{"formula": "reaction Al(N(CH3)2)(EtCp)* → Al(EtCp)* + N(CH3)2* on Al-terminated RuAl(100)", "xc": "r2SCAN+rVV10//rev-vdW-DF2", "remark": "the same calculation in rev-vdW-DF2 missed its lab check", "activation barrier relative to the adsorbed reactant [eV]": 1.21}
{"formula": "gaseous WO2I2", "case": "10 Pa in 100 Pa of N2", "xc": "unimolecular rate theory on CCSD(T)//PBE0-D3(BJ)", "remark": "the same calculation in ωB97M-V missed its lab check on main-group rates", "log10(k_max / s⁻¹) for total one-step unimolecular decomposition at 100 °C, with k_max an upper bound": -27.0, "log10(k_max / s⁻¹) for total one-step unimolecular decomposition at 200 °C, with k_max an upper bound": -18.3, "log10(k_max / s⁻¹) for total one-step unimolecular decomposition at 300 °C, with k_max an upper bound": -12.8, "log10(k_max / s⁻¹) for total one-step unimolecular decomposition at 400 °C, with k_max an upper bound": -9.0, "temperature at which the maximum estimate of the total one-step unimolecular dissociation rate reaches 0.01 s⁻¹ [°C]": 740}
{"formula": "clean molybdenum (110) surface", "case": "reaction MoCl5 → MoCl4* + Cl* at a full inhibitor layer of (dimethylamino)trimethylsilane (bound by SiMe3(NMe2) → SiC5H14N* + ½ H2; 2.0 per nm²), less one molecule per cell,, slab cell with a surface area of 1.54 nm²", "xc": "rev-vdW-DF2//r2SCAN+rVV10", "remark": "not checked against measurements", "reaction energy from the separated reactants to the adsorbed products [eV]": -6.86}
{"formula": "CHCHCHCHCHCHCC on Cu(111)", "xc": "optB88-vdW//rev-vdW-DF2", "remark": "the same calculation in rev-vdW-DF2 missed its lab check", "formation energy relative to CH4(g) and H2(g) [eV]": 11.15}